the reaction Rh(MeCp)* → Rh* + (MeCp)* on Rh(211) | harmonic transition-state theory on r2SCAN+rVV10//rev-vdW-DF2 (remark: the same calculation in rev-vdW-DF2 missed its lab check on barriers; an adsorbate's ring lies on the surface, and has nearly left its metal; the slab's lower magnetic state isn't used) | 200 °C forward rate constant, log10(k/s⁻¹): 7.2 | 300 °C forward rate constant, log10(k/s⁻¹): 8.1 | 400 °C forward rate constant, log10(k/s⁻¹): 8.8
surface step Ru(acac)3* → Ru(CH<sub>3</sub>C(O)CHC(CH<sub>2</sub>)O)(acac)2* + H* on a slab of Ru(0001) carrying 15.7 preadsorbed Si atoms per nm², 1.59 nm² cell, acac: acetylacetonate | harmonic transition-state theory on r2SCAN+rVV10//rev-vdW-DF2 (remark: the same calculation in rev-vdW-DF2 missed its lab check on clean surfaces' barriers; the search may have missed a lower arrangement of the layer) | 200 °C forward rate constant, log10(k/s⁻¹): 6.6 | 300 °C forward rate constant, log10(k/s⁻¹): 7.6 | 400 °C forward rate constant, log10(k/s⁻¹): 8.3 | log10 of the reverse rate coefficient in s⁻¹ per surface site at 300 °C, for unit coverages of the reacting species: -18.0 | log10 of the reactive sticking coefficient at 300 °C: -1.4
the reaction Ni(tmeda)Cl2* → Ni(CH3N(CH2)CH2CH2N(CH3)CH3)Cl2* + H* on Al/Ni-terminated NiAl(110) precovered with 7.3 CH3 per nm², 1.64 nm² cell, tmeda: tetramethylethylenediamine | harmonic transition-state theory on RPBE//rev-vdW-DF2 (remark: may be too fast, as any rise to the separated fragments isn't counted; may be bound too weakly, as this method favours another spin; further bonds break past the saddle; the reactant is unbound in this method, so this means little) | 200 °C forward rate constant, log10(k/s⁻¹): -0.7 | 300 °C forward rate constant, log10(k/s⁻¹): 1.7 | 400 °C forward rate constant, log10(k/s⁻¹): 3.4
Mo–(CH<sub>3</sub>)<sub>3</sub>CN bond scission step Mo((CH<sub>3</sub>)<sub>3</sub>CN)2(N(CH<sub>3</sub>)<sub>2</sub>)2* → Mo((CH<sub>3</sub>)<sub>3</sub>CN)(N(CH<sub>3</sub>)<sub>2</sub>)2* + (CH<sub>3</sub>)<sub>3</sub>CN* on an Mo(321) surface carrying 16.2 B atoms nm⁻², in-plane cell area 1.67 nm² | harmonic transition-state theory on optB88-vdW//rev-vdW-DF2 (remark: the same calculation in rev-vdW-DF2 missed its lab check on clean surfaces' barriers; an adsorbed state may be short-lived; the barrier may be far too high, as the path may not begin at the reactant's lowest pose; the surface itself rearranges; only an estimate, as no saddle converged; may be too fast, as any rise to the separated fragments isn't counted) | 200 °C forward rate constant, log10(k/s⁻¹): 5.4 | 300 °C forward rate constant, log10(k/s⁻¹): 6.7 | 400 °C forward rate constant, log10(k/s⁻¹): 7.5
reaction Sc(N(CH3)2)3* → Sc(CH3NCH2)(N(CH3)2)2* + H* on Al/Sc-terminated Al3Sc(111) precovered with 5.4 C2H5 per nm², in-plane cell area 2.03 nm² | harmonic transition-state theory on r2SCAN+rVV10//rev-vdW-DF2 (remark: the same calculation in rev-vdW-DF2 missed its lab check on clean surfaces' barriers; the barrier may be too high, as the path starts above the reactants' lowest state; may be too fast, as any rise to the separated fragments isn't counted) | 200 °C forward rate constant, log10(k/s⁻¹): 0.1 | 300 °C forward rate constant, log10(k/s⁻¹): 2.3 | 400 °C forward rate constant, log10(k/s⁻¹): 3.8 | log10(s<sub>r</sub>) at 300 °C, with s<sub>r</sub> the reactive sticking coefficient without blocking by the layer: -6.7
reaction Ir(EtCp)(chd)* → Ir(cyclo[CH2CHCHCHCHCH])(EtCp)* + H* on Ir(111) precovered with 5.6 NH per nm², 1.61 nm² cell, chd: 1,3-cyclohexadiene | harmonic transition-state theory on RPBE//rev-vdW-DF2 (remark: the layer rearranges into a lower form than its reference; counts from the reactant's rearranged layer; the search may have missed a lower arrangement of the layer; may be too fast, as any rise to the separated fragments isn't counted; the reactant is unbound in this method, so this means little) | 200 °C forward rate constant, log10(k/s⁻¹): -1.4 | 300 °C forward rate constant, log10(k/s⁻¹): 1.1 | 400 °C forward rate constant, log10(k/s⁻¹): 2.9
SiH<sub>3</sub>CH<sub>3</sub>* dissociation to SiH<sub>2</sub>CH<sub>3</sub>* + H* on the (10-12) face of Si-terminated NbSi<sub>2</sub> carrying 7.8 CH<sub>3</sub> per nm², in-plane cell area 1.53 nm² | harmonic transition-state theory on RPBE//rev-vdW-DF2 (remark: the surface itself rearranges; the barrier may be far too high, as the path may not begin at the reactant's lowest pose; the layer rearranges into a higher form than its reference, and a lower one may exist; may include a further rebuilding of the surface; the reactant is unbound in this method, so this means little) | 200 °C forward rate constant, log10(k/s⁻¹): -1.4 | 300 °C forward rate constant, log10(k/s⁻¹): 0.6 | 400 °C forward rate constant, log10(k/s⁻¹): 2.0
Si<sub>2</sub>Cl<sub>6</sub>* → SiCl<sub>2</sub>SiCl<sub>3</sub>* + Cl* step on Ni-terminated δ-Ni<sub>2</sub>Si(100), indexed with b < a < c, at an Si precoverage of 13.4 nm⁻², in-plane cell area 1.05 nm² | harmonic transition-state theory on r2SCAN+rVV10//rev-vdW-DF2 (remark: the same calculation in rev-vdW-DF2 missed its lab check on clean surfaces' barriers; the saddle is mainly another motion than the bond's breaking; may be too fast, as any rise to the separated fragments isn't counted) | 200 °C forward rate constant, log10(k/s⁻¹): 6.7 | 300 °C forward rate constant, log10(k/s⁻¹): 7.6 | 400 °C forward rate constant, log10(k/s⁻¹): 8.3 | log10 of the reactive sticking coefficient at 300 °C: -4.5
CH<sub>3</sub>CH(CH<sub>3</sub>)NH<sub>2</sub>* → CH<sub>3</sub>CH(CH<sub>3</sub>)NH* + H* on Al/Cu-terminated η2-CuAl(001) (axes b < c < a) | harmonic transition-state theory on r2SCAN+rVV10//rev-vdW-DF2 (remark: the same calculation in rev-vdW-DF2 missed its lab check on barriers) | 200 °C forward rate constant, log10(k/s⁻¹): 1.7 | 300 °C forward rate constant, log10(k/s⁻¹): 3.6 | 400 °C forward rate constant, log10(k/s⁻¹): 5.1 | log10 of the reverse rate coefficient in s⁻¹ per surface site at 300 °C, for unit coverages of the reacting species: 1.8 | log10 of the reactive sticking coefficient at 300 °C: -0.6
splitting of adsorbed SiI<sub>2</sub> into adsorbed SiI and one iodine adatom on the silicon-terminated (10-11) plane of hexagonal MoSi<sub>2</sub> | harmonic transition-state theory on optB88-vdW//rev-vdW-DF2 (remark: the same calculation in rev-vdW-DF2 missed its lab check on barriers; the surface itself rearranges) | 200 °C forward rate constant, log10(k/s⁻¹): 10.5 | 300 °C forward rate constant, log10(k/s⁻¹): 10.9 | 400 °C forward rate constant, log10(k/s⁻¹): 11.1 | log10 of the reverse rate coefficient in s⁻¹ per surface site at 300 °C, for unit coverages of the reacting species: 6.4
TiSi2(131) surface step SiHCH3(ad) → SiCH3(ad) + H(ad) (Strukturbericht C54, Si/Ti-terminated, cell edges a < b < c) | harmonic transition-state theory on rev-vdW-DF2 (remark: this method missed its lab check on barriers) | 200 °C forward rate constant, log10(k/s⁻¹): 10.4 | 300 °C forward rate constant, log10(k/s⁻¹): 10.9 | 400 °C forward rate constant, log10(k/s⁻¹): 11.3 | log10 of the reverse rate coefficient in s⁻¹ per surface site at 300 °C, for unit coverages of the reacting species: 11.1
reaction Cu(dmap)* → Cu* + dmap* on Al/Cu-terminated θ-CuAl2(101), dmap: 1-dimethylamino-2-propoxide | harmonic transition-state theory on r2SCAN+rVV10//rev-vdW-DF2 (remark: the same calculation in rev-vdW-DF2 missed its lab check on barriers) | 200 °C forward rate constant, log10(k/s⁻¹): 7.4 | 300 °C forward rate constant, log10(k/s⁻¹): 8.3 | 400 °C forward rate constant, log10(k/s⁻¹): 9.0 | log10 of the reverse rate coefficient in s⁻¹ per surface site at 300 °C, for unit coverages of the reacting species: 8.3
the reaction Si2H6* → 2 SiH3* on Ni/Si-terminated NiSi(111) precovered with 1.3 iPr-amd per nm², 1.54 nm² cell, iPr-amd: N,N'-diisopropylacetamidinate | harmonic transition-state theory on optB88-vdW//rev-vdW-DF2 (remark: the same calculation in rev-vdW-DF2 missed its lab check on clean surfaces' barriers; an adsorbed state may be short-lived) | 200 °C forward rate constant, log10(k/s⁻¹): 2.1 | 300 °C forward rate constant, log10(k/s⁻¹): 3.6 | 400 °C forward rate constant, log10(k/s⁻¹): 4.6
elementary step CO_ads → C<sub>ads</sub> + O_ads at the Al-terminated Ni<sub>2</sub>Al<sub>3</sub>(10-11) surface | harmonic transition-state theory on RPBE//rev-vdW-DF2 | 200 °C forward rate constant, log10(k/s⁻¹): 7.0 | 300 °C forward rate constant, log10(k/s⁻¹): 8.1 | 400 °C forward rate constant, log10(k/s⁻¹): 8.8 | log10 of the reverse rate coefficient in s⁻¹ per surface site at 300 °C, for unit coverages of the reacting species: -12.4 | log10 of the reactive sticking coefficient at 300 °C: -2.4
reaction Al(CH3CH(CH2)CH3)3* → Al(CH3CH(CH2)CH3)2* + CH3CH(CH2)CH3* on Al-terminated RuAl(100) precovered with 1.9 acac per nm², 1.61 nm² cell, acac: acetylacetonate | harmonic transition-state theory on optB88-vdW//rev-vdW-DF2 (remark: the same calculation in rev-vdW-DF2 missed its lab check on clean surfaces' barriers; the barrier may be too high, as the path starts above the reactants' lowest state; only an estimate, as no saddle converged; may be too fast, as any rise to the separated fragments isn't counted) | 200 °C forward rate constant, log10(k/s⁻¹): 1.0 | 300 °C forward rate constant, log10(k/s⁻¹): 2.9 | 400 °C forward rate constant, log10(k/s⁻¹): 4.3
Hf(N(CH<sub>3</sub>)<sub>2</sub>)2(Cp)* → Hf(N(CH<sub>3</sub>)<sub>2</sub>)(Cp)* + N(CH<sub>3</sub>)<sub>2</sub>* on the Hf/N-terminated HfN(100) surface | harmonic transition-state theory on optB88-vdW//rev-vdW-DF2 (remark: the same calculation in rev-vdW-DF2 missed its lab check on barriers) | 200 °C forward rate constant, log10(k/s⁻¹): 4.9 | 300 °C forward rate constant, log10(k/s⁻¹): 6.4 | 400 °C forward rate constant, log10(k/s⁻¹): 7.5 | log10 of the reverse rate coefficient in s⁻¹ per surface site at 300 °C, for unit coverages of the reacting species: 4.0
reaction HCl* + O* → OH* + Cl* on Mo/N-terminated β-Mo2N(001) | harmonic transition-state theory on rev-vdW-DF2 (remark: this method missed its lab check on barriers; no saddle, as the path falls straight to the products) | log10 of the forward reaction rate per site in s⁻¹ at unit coverages and 200 °C: 11.1 | log10 of the forward reaction rate per site in s⁻¹ at unit coverages and 300 °C: 11.2 | log10 of the forward reaction rate per site in s⁻¹ at unit coverages and 400 °C: 11.2 | log10 of the reverse rate coefficient in s⁻¹ per surface site at 300 °C, for unit coverages of the reacting species: -1.0
elementary step Si<sub>3</sub>H<sub>8</sub>* → SiH<sub>3</sub>SiHSiH<sub>3</sub>* + H* on RuSi(110) (CsCl structure, Ru/Si termination) precovered with 14.4 Si nm⁻², in-plane cell area 0.97 nm² | harmonic transition-state theory on optB88-vdW//rev-vdW-DF2 (remark: the same calculation in rev-vdW-DF2 missed its lab check on clean surfaces' barriers; the surface itself rearranges) | 200 °C forward rate constant, log10(k/s⁻¹): 5.8 | 300 °C forward rate constant, log10(k/s⁻¹): 6.9 | 400 °C forward rate constant, log10(k/s⁻¹): 7.6 | log10 of the reverse rate coefficient in s⁻¹ per surface site at 300 °C, for unit coverages of the reacting species: 1.5 | log10 of the reactive sticking coefficient at 300 °C: -4.5
CHCHCHCHC* → CHCHC* + C<sub>2</sub>H<sub>2</sub>* on the Si-terminated HfSi(210) surface (b < c < a) | harmonic transition-state theory on RPBE//rev-vdW-DF2 (remark: a much lower path may exist) | 200 °C forward rate constant, log10(k/s⁻¹): -5.2 | 300 °C forward rate constant, log10(k/s⁻¹): -2.1 | 400 °C forward rate constant, log10(k/s⁻¹): 0.2 | log10 of the reverse rate coefficient in s⁻¹ per surface site at 300 °C, for unit coverages of the reacting species: 1.5
reaction Co(acac)3* → Co(CH3C(O)CHC(CH2)O)(acac)2* + H* on Si-terminated CoSi2(111) precovered with 2.0 N(CH3)2 per nm², 1.49 nm² cell, acac: acetylacetonate | harmonic transition-state theory on optB88-vdW//rev-vdW-DF2 (remark: the same calculation in rev-vdW-DF2 missed its lab check on clean surfaces' barriers; may be too fast, as any rise to the separated fragments isn't counted) | 200 °C forward rate constant, log10(k/s⁻¹): -2.5 | 300 °C forward rate constant, log10(k/s⁻¹): -0.2 | 400 °C forward rate constant, log10(k/s⁻¹): 1.5 | log10(s<sub>r</sub>) at 300 °C, with s<sub>r</sub> the reactive sticking coefficient without blocking by the layer: -8.5
the reaction cyclo[CCH2CH2CHCCHCH2CH]* + O* → cyclo[CCHCH2CHCCHCH2CH]* + OH* on Pt(111) | harmonic transition-state theory on r2SCAN+rVV10//rev-vdW-DF2 (remark: the same calculation in rev-vdW-DF2 missed its lab check on barriers) | log10 of the forward reaction rate per site in s⁻¹ at unit coverages and 200 °C: -1.8 | log10 of the forward reaction rate per site in s⁻¹ at unit coverages and 300 °C: 0.9 | log10 of the forward reaction rate per site in s⁻¹ at unit coverages and 400 °C: 2.7 | log10 of the reverse rate coefficient in s⁻¹ per surface site at 300 °C, for unit coverages of the reacting species: 0.3
bond-breaking step that turns adsorbed CH<sub>3</sub>CC into adsorbed CH<sub>2</sub>CC plus hydrogen adatom on Si/Ti-terminated Ti<sub>5</sub>Si<sub>3</sub>(0001) | harmonic transition-state theory on rev-vdW-DF2 (remark: this method missed its lab check on barriers; the program warned about an electronic state) | 200 °C forward rate constant, log10(k/s⁻¹): -1.2 | 300 °C forward rate constant, log10(k/s⁻¹): 1.2 | 400 °C forward rate constant, log10(k/s⁻¹): 2.9 | log10 of the reverse rate coefficient in s⁻¹ per surface site at 300 °C, for unit coverages of the reacting species: -0.9
SiBr<sub>3</sub>(a) → SiBr<sub>2</sub>(a) + Br(a) on the Si-terminated (110) face of Mo<sub>5</sub>Si<sub>3</sub> | harmonic transition-state theory on r2SCAN+rVV10//rev-vdW-DF2 (remark: the same calculation in rev-vdW-DF2 missed its lab check on barriers; further bonds break past the saddle) | 200 °C forward rate constant, log10(k/s⁻¹): 10.9 | 300 °C forward rate constant, log10(k/s⁻¹): 11.2 | 400 °C forward rate constant, log10(k/s⁻¹): 11.4 | log10 of the reverse rate coefficient in s⁻¹ per surface site at 300 °C, for unit coverages of the reacting species: 0.4